B3 beryllium sulfide, Ge$_{\mathrm{S}}$, 1 in 27 by mBEEF (remark: doubtful: it includes the strain energy of another functional's geometry) → ΔE$_{sub}$ 5.94 eV
Nb4AlSiC2 in P-6m2, (11-20) surface, 7.8 Å film by HISS → E$_{vac}$ − E$_F$ 3.79 eV
Nb2CSe2 in P-3m1 by r2SCAN+rVV10 → near-Fermi-level density of states (DOS, window half-width ≈ 0.4 eV) 0.246 states/eV per atom
YbCu2 in P63/mmc, Au substituting for Cu (site 2 of 2), 4.17% Au by r2SCAN meta-GGA → a 5.193 Å, lattice parameter c 8.447 Å, average bond length at the dopant site (6 nearest neighbors) 2.675 Å, volume change per atom 1.254 %
MoW$_3$Ge$_2$Si$_6$ in Pm, no. 6 by r2SCAN meta-GGA → near-Fermi-level density of states (DOS, window half-width ≈ 0.4 eV) 0.118 states/eV per atom
Al$_4$ZnAg$_3$Ba$_2$ in P$\bar{4}$m2, no. 115, neutral Ba$_{\mathrm{i}}$, 30-atom cell by DFT (PBEsol) → near-Fermi-level density of states (DOS, window half-width ≈ 0.4 eV) 0.521 states/eV per atom
LaTaO$_4$ (lanthanum tantalate) in Cmc2$_1$, no. 36, C$_{\mathrm{O}}$ (site 1 of 4), 6.25% C by TASK → net magnetic moment of the simulation cell (spin only) 2 μB, highest spin moment of any atom 0.775 μB
Ti$_4$C$_3$Ge in P6$_3$/mmc, no. 194 by DFT (PBEsol) → elastic modulus C$_{33}$ 371.0 GPa, elastic modulus C$_{44}$ 159.7 GPa, Poisson's ratio (Voigt–Reuss–Hill average) 0.198
InAgYCa in F$\bar{4}$3m, no. 216, neutral Ag$_{\mathrm{Ca}}$, 32-atom cell by r2SCAN meta-GGA → near-Fermi-level density of states (DOS, window half-width ≈ 0.4 eV) 0.494 states/eV per atom
NiPtCa$_2$N in P4/mmm, no. 123, Pd$_{\mathrm{Pt}}$, 1 in 6 by HSE06 hybrid DFT → near-Fermi-level density of states (DOS, window half-width ≈ 0.4 eV) 0.294 states/eV per atom
YNi2Ga in P63/mmc, (10-10) surface, 10.6 Å film by r2SCAN meta-GGA → surface energy 2.00 J/m^2
Bi$_2$Sn$_2$Ca in Cmcm, no. 63 by r2SCAN meta-GGA → a 4.705 Å, cell length b 27.30 Å, lattice parameter c 4.648 Å